Calculated properties

One impact of a neutral 50 eV Ar atom on fluorinated (-111) surface of monoclinic HfO₂ with 18.3 fluorine atoms per square nanometer (perpendicular incidence, target point 0.1 Å from the highest Hf, line 0.54 Å from F lying 1.8 Å above the top and 0.10 Å from Hf lying at the top, substrate at 0 K, snapshot at the projectile's force maximum) was studied in r2SCAN molecular dynamics (remark: one trajectory, not a mean), where its force on the projectile equals 45.4 eV/Å, its distance from the projectile to the nearest F atom equals 1.38 Å and its depth of the projectile (below the host's highest atom, negative above it) equals -2.64 Å. An N atom (in C5H16NSi2; bonded to H and 2 Si, and to Pt of the surface) of reacted SiMe3(NHSiMe3) (split into C5H16NSi2 (on Pt) and CH3 (on Pt)) on bare Pt(111) (coverage 0.94 per nm²) was studied in r2SCAN+rVV10 (remark: other products may be lower), where its bond length N-H equals 1.02 Å, its shortest bond length N-Si equals 1.81 Å, its longest bond length N-Si equals 1.83 Å, its bond length N-Pt (to the surface) equals 2.18 Å and its height above the adsorbate-free surface's top heavy atom equals 2.3 Å. Within HSE06 hybrid DFT, Ru on Ga's site in CuAu-I ordered InGaAs2 in P-4m2 (net spin 0 μB at charge +1 and 1 μB at charge 0) is found to have a mass-weighted displacement ΔQ between the charge states (+1/0) of 3.35 amu^½ Å and a largest displacement of an atom between the charge states (+1/0) of 0.14 Å. Within HSE06 on r2SCAN geometries, an In atom (bonded to 5 O at 2.07 to 2.24 Å) in amorphous form of In₂O₃ (defect-free, melt-quenched sample 5) (remark: such values missed their lab check, which had only other elements; a learned potential made the glass) is found to have a quadrupole coupling C_Q of ¹¹⁵In of -235 MHz. an O vacancy near the interface of SiO₂ on the polar faces of GaN (5.5 Å into the amorphous SiO2 from interface 2, the N face, (000-1), of GaN against SiO2, total charge 0, reaction: Si-Si + H2 → Si-H + H-Si) was studied in r2SCAN meta-GGA (remark: one path at one site in one model; may include a change elsewhere in the stack; not checked against measurements), where its forward barrier equals 1.87 eV, its reverse barrier equals 3.23 eV and its reaction energy (final less initial state) equals -1.35 eV. The nitrogen–sodium complex (N_O–Na_Zn) in OZn (charge -1, spin 1/2, about C3v symmetry, nucleus: Na with 3 O at 2.16 to 2.17 Å and 1 N at 2.30 Å, part of the defect, 2.3 Å from the atom with the most spin) was studied in HSE06 hybrid DFT (remark: the isotropic part lacks core polarization), where its principal ²³Na hyperfine value (smallest in size) equals 29.7 MHz, its principal ²³Na hyperfine value (middle in size) equals 29.7 MHz and its principal ²³Na hyperfine value (largest in size) equals 56.8 MHz. Within r2SCAN meta-GGA, Mo5Si3 in I4/mcm (W5Si3-type structure, in shear on (110) along [1-11], other stresses relaxed) is found to have a distance between the Mo-Si neighbours that the load stretches most (at 17.5% shear strain) of 2.779 Å, a distance between the Mo-Si neighbours that the load stretches most (at 21% shear strain) of 2.872 Å, a distance between the Mo-Si neighbours that the load stretches most (at 24.5% shear strain) of 3.026 Å and a distance between the Mo-Si neighbours that the load stretches most (at 26.2% shear strain) of 3.148 Å. Mg on Al's site next to Zn on Al's site in alpha-Al2O3 in R-3c (charge -1, spin 1/2, about C1 symmetry, nucleus: O with 3 Al at 1.82 to 1.92 Å and 1 Zn at 1.95 Å, 2.66 Å from the atom with the most spin) was studied in r2SCAN on HSE06 geometries (remark: HSE06, which gave the structure, may spread the hole too far), where its quadrupole coupling eQVzz/h of ¹⁷O equals 2.34 MHz and its net spin on the atom (in its Voronoi cell) equals 0.037 electrons.